First-principles data

Formula & System & Theory & Remark & Quadrupole interaction constant C_Q of the ⁷¹Ga nucleus [MHz] \\
\hline
amorphous InGaZnO₄ quenched at 270 K/ps & Ga atom (bonded to 5 O at 1.82 to 2.12 Å), defect-free quenched configuration #8 & r2SCAN with semicore states & such values missed their lab check; a learned potential made the glass & 21.8 \\
amorphous In-Ga-Zn oxide (In:Ga:Zn = 1:3:2) & Ga atom (bonded to 5 O; 2.86 Å from the defect) at interstitial H (charge -1; as H on metal; nearest metals Zn at 1.6 Å, Ga at 2.2 Å, Zn at 2.7 Å, Ga at 2.9 Å and In at 3.0 Å) & HSE06 on r2SCAN geometries & such values missed their lab check; a learned potential made the glass; usually not the lowest form at this charge & -12.4 \\